{"formula": "RbYCuSe3", "sg": "P21/m", "xc": "r2SCAN+rVV10", "average QTAIM charge of Rb [e]": 0.81, "average QTAIM charge of Y [e]": 1.94, "average QTAIM charge of Cu [e]": 0.44, "average QTAIM charge of Se [e]": -1.06}
{"formula": "Zr2O", "sg": "P312", "xc": "r2SCAN meta-GGA", "average QTAIM charge of Zr [e]": 0.74, "average QTAIM charge of O [e]": -1.48}
{"formula": "triclinic C30H28N2O4", "sg": "P-1", "xc": "r2SCAN+rVV10", "average QTAIM charge of C [e]": 0.21, "average QTAIM charge of H [e]": 0.03, "average QTAIM charge of O [e]": -1.20, "average QTAIM charge of N [e]": -1.27}
{"formula": "Cu10Hg3Zn2Sn5S20", "sg": "C2", "xc": "r2SCAN meta-GGA", "average QTAIM charge of Cu [e]": 0.54, "average QTAIM charge of Hg [e]": 0.56, "average QTAIM charge of Zn [e]": 0.95, "average QTAIM charge of Sn [e]": 1.52, "average QTAIM charge of S [e]": -0.83}
{"formula": "Ag3Au4Ge", "sg": "I4/mmm", "xc": "r2SCAN meta-GGA", "average QTAIM charge of Ag [e]": 0.22, "average QTAIM charge of Au [e]": -0.26, "average QTAIM charge of Ge [e]": 0.38}
{"formula": "CrNi4Cu", "sg": "P4/mmm", "xc": "r2SCAN meta-GGA", "average QTAIM charge of Cr [e]": 0.61, "average QTAIM charge of Ni [e]": -0.16, "average QTAIM charge of Cu [e]": 0.04}
{"formula": "CaMgSi2", "sg": "Pnma", "xc": "r2SCAN meta-GGA", "average QTAIM charge of Ca [e]": 1.36, "average QTAIM charge of Mg [e]": 1.52, "average QTAIM charge of Si [e]": -1.44}
{"formula": "Pd3Sn", "sg": "Pmmn", "xc": "r2SCAN meta-GGA", "average QTAIM charge of Pd [e]": -0.28, "average QTAIM charge of Sn [e]": 0.83}
{"formula": "ScHfPtZn", "sg": "F-43m", "xc": "r2SCAN meta-GGA", "average QTAIM charge of Sc [e]": 1.61, "average QTAIM charge of Hf [e]": 1.56, "average QTAIM charge of Pt [e]": -2.40, "average QTAIM charge of Zn [e]": -0.77}
{"formula": "zinkosite (ZnSO4)", "xc": "r2SCAN meta-GGA", "average QTAIM charge of Zn [e]": 1.49, "average QTAIM charge of S [e]": 4.10, "average QTAIM charge of O [e]": -1.40}
{"formula": "monoclinic Rh3Sb2As2", "sg": "P21/c", "xc": "r2SCAN meta-GGA", "average QTAIM charge of Rh [e]": -0.35, "average QTAIM charge of Sb [e]": 0.45, "average QTAIM charge of As [e]": 0.08}
{"formula": "monoclinic Fe2RuPt8", "sg": "C2/m", "xc": "r2SCAN meta-GGA", "average QTAIM charge of Fe [e]": 0.97, "average QTAIM charge of Ru [e]": 0.56, "average QTAIM charge of Pt [e]": -0.31}
{"formula": "tetragonal Ca2Rh3IrSb4", "sg": "P-4m2", "xc": "r2SCAN meta-GGA", "average QTAIM charge of Ca [e]": 1.45, "average QTAIM charge of Rh [e]": -0.85, "average QTAIM charge of Ir [e]": -0.96, "average QTAIM charge of Sb [e]": 0.15}
{"formula": "orthorhombic ordered SrTe0.5Se2.5", "sg": "P21212", "xc": "r2SCAN+rVV10", "average QTAIM charge of Sr [e]": 1.51, "average QTAIM charge of Te [e]": 0.88, "average QTAIM charge of Se [e]": -0.78}
{"formula": "arsenopyrite FeAsS", "xc": "r2SCAN meta-GGA", "average QTAIM charge of Fe [e]": 0.53, "average QTAIM charge of As [e]": 0.08, "average QTAIM charge of S [e]": -0.61}
{"formula": "monoclinic Sc4Bi2SbSe", "sg": "P2/m", "xc": "r2SCAN+rVV10", "average QTAIM charge of Sc [e]": 1.57, "average QTAIM charge of Bi [e]": -1.54, "average QTAIM charge of Sb [e]": -1.69, "average QTAIM charge of Se [e]": -1.50}